Calculated properties

[HISS] Ru4CoAu4 in I4/mmm: density of states within about 0.2 eV of the Fermi energy = 0.456 states/eV per atom, spin polarization near the Fermi level = -35.31 %, largest on-site spin moment = 2.562 μB
[r2SCAN meta-GGA] YAu2GaAl intermetallic in P4/nmm, -1.6% isotropic strain within the (001) plane: density of states within about 0.2 eV of the Fermi energy = 0.455 states/eV per atom, half-trace of the in-plane stress tensor (compression negative) = -1.550 GPa
[BEEF-vdW] NiCuAl2 in P4/mmm: density of states within about 0.2 eV of the Fermi energy = 0.221 states/eV per atom, ⟨vF⟩ = 9.155 10⁵ m/s
[SG4] TaCu intermetallic in Pm-3m: density of states within about 0.2 eV of the Fermi energy = 0.461 states/eV per atom
[HISS+SOC] YGaSnSi (yttrium gallium tin silicide) in P4/mmm (remark: doubtful: the k-mesh, or the interpolation on it, may be too coarse): density of states within about 0.2 eV of the Fermi energy = 0.301 states/eV per atom
[SCAN+rVV10] Ag2Cd2InGa intermetallic in Pm, +3.6% biaxial strain in (001), no Poisson relaxation: density of states within about 0.2 eV of the Fermi energy = 0.314 states/eV per atom
[DFT (PBEsol)] BaCo2Sn2 in I4/mmm, on the lattice of BaCo2Ge2: density of states within about 0.2 eV of the Fermi energy = 0.499 states/eV per atom
[r2SCAN meta-GGA] Pb3MgO in Pm-3m (remark: doubtful): density of states within about 0.2 eV of the Fermi energy = 0.366 states/eV per atom
[DFT (PBEsol)] Ta2V3W intermetallic in R-3m, +1% isotropic strain within the (11-20) plane (remark: doubtful: the average over energy may be far from the value at the Fermi level itself, and can even change the other way): density of states within about 0.2 eV of the Fermi energy = 0.563 states/eV per atom
[HSE06 hybrid DFT] TlTe2 (thallium telluride) in C2/m: density of states within about 0.2 eV of the Fermi energy = 0.069 states/eV per atom
[WC] LiBi intermetallic in P63/mmc (remark: doubtful): density of states within about 0.2 eV of the Fermi energy = 0.394 states/eV per atom
[r2SCAN meta-GGA] α-Bi, +1% isotropic strain within the (10-10) plane: density of states within about 0.2 eV of the Fermi energy = 0.076 states/eV per atom, elastic strain energy = 0.939 meV atom⁻¹, half-trace of the in-plane stress tensor (compression negative) = 0.426 GPa
[r2SCAN meta-GGA] Hf2Ti2Mn3Ir intermetallic in Pmmm (remark: doubtful): density of states within about 0.2 eV of the Fermi energy = 0.633 states/eV per atom, spin polarization near the Fermi level = -70.77 %, largest on-site spin moment = 1.101 μB
[AM05] fcc Al, [001]–[110] shear strain: +3.38%: density of states within about 0.2 eV of the Fermi energy = 0.380 states/eV per atom, ⟨vF⟩ = 14.65 10⁵ m/s
[DFT (PBEsol)] NiAl4 in I4/m, +2.4% biaxial strain in the (001) plane: density of states within about 0.2 eV of the Fermi energy = 0.423 states/eV per atom, elastic strain energy = 7.943 meV atom⁻¹, half-trace of the in-plane stress tensor (compression negative) = 3.443 GPa
[MS0] Hf2TaSe4Te2 in C2/m: density of states within about 0.2 eV of the Fermi energy = 0.364 states/eV per atom
[HLE17] NpAu2Ge2 (neptunium gold germanide) in I4/mmm (remark: not the ground state; doubtful: the cells may be in different spin or electronic states, so their differences needn't come from the stated change): density of states within about 0.2 eV of the Fermi energy = 0.934 states/eV per atom, spin polarization near the Fermi level = 69.30 %, largest on-site spin moment = 4.460 μB
[SCAN] GaSnBi intermetallic in I4mm, -1% isotropic strain within the (100) plane: density of states within about 0.2 eV of the Fermi energy = 0.492 states/eV per atom, ⟨vF⟩ = 11.16 10⁵ m/s
[DFT-LDA] VPd5 in Cmmm: density of states within about 0.2 eV of the Fermi energy = 1.024 states/eV per atom, spin polarization near the Fermi level = 35.86 %, largest on-site spin moment = 0.755 μB
[DFT-LDA] MnNbS4 (manganese niobium sulfide) in P2/m (remark: doubtful: it relaxed to a cell whose proportions differ from the given one's by over 8%): density of states within about 0.2 eV of the Fermi energy = 0.483 states/eV per atom, spin polarization near the Fermi level = -32.15 %, largest on-site spin moment = 1.757 μB
[r2SCAN+SOC] Y2CoPt in P4/mmm, on the lattice of Y2CoNi: density of states within about 0.2 eV of the Fermi energy = 0.407 states/eV per atom, largest on-site spin moment = 1.437 μB, maximum magnitude of the site-projected orbital moment = 0.053 μB
[r2SCAN meta-GGA] TiV2Mo intermetallic in Immm: density of states within about 0.2 eV of the Fermi energy = 1.294 states/eV per atom, ⟨vF⟩ = 3.065 10⁵ m/s, G_Hill = 58.64 GPa, E_VRH = 158.7 GPa, Poisson's ratio νH in the Hill approximation = 0.353, vL (polycrystal) = 6.104 km s⁻¹
[r2SCAN meta-GGA] Mn3N in P6322, +0.8% biaxial strain in the (10-10) plane: density of states within about 0.2 eV of the Fermi energy = 0.399 states/eV per atom, spin polarization near the Fermi level = 4.99 %, largest on-site spin moment = 3.201 μB, elastic strain energy = 1.020 meV atom⁻¹, half-trace of the in-plane stress tensor (compression negative) = 2.238 GPa
[r2SCAN meta-GGA] SrGeZnSb2 in Cmc21: density of states within about 0.2 eV of the Fermi energy = 0.079 states/eV per atom
[HSE06 hybrid DFT] W3Si2 (tungsten silicide) in P4/mbm: density of states within about 0.2 eV of the Fermi energy = 0.347 states/eV per atom
[LAK] HfTa4W5 intermetallic in P4/mmm: density of states within about 0.2 eV of the Fermi energy = 0.893 states/eV per atom
[DFT (PBEsol)] Ag2Te2Se in C2/m, -4.5% isotropic strain within the (001) plane: density of states within about 0.2 eV of the Fermi energy = 0.465 states/eV per atom, half-trace of the in-plane stress tensor (compression negative) = -2.225 GPa
[r2SCAN meta-GGA] TaCoNiGa intermetallic in F-43m (remark: doubtful: a missing or small moment may come from starting with too little spin, or none): density of states within about 0.2 eV of the Fermi energy = 0.936 states/eV per atom, ⟨vF⟩ = 2.238 10⁵ m/s
[BEEF-vdW] Cu3Te2 in Cmcm: density of states within about 0.2 eV of the Fermi energy = 0.518 states/eV per atom
[DFT (PBEsol)] IrGa2Al6 intermetallic in P-62m: density of states within about 0.2 eV of the Fermi energy = 0.290 states/eV per atom, G_Hill = 43.21 GPa, E_VRH = 112.3 GPa, second-order elastic constant C11 = 181.5 GPa, second-order elastic constant C12 = 54.55 GPa, second-order elastic constant C13 = 70.60 GPa
[r2SCAN meta-GGA] Sr4O3 in R-3m, at 4 GPa: density of states within about 0.2 eV of the Fermi energy = 0.285 states/eV per atom
[rev-vdW-DF2] Nb5Te2 (niobium telluride) in I4/mmm: density of states within about 0.2 eV of the Fermi energy = 0.873 states/eV per atom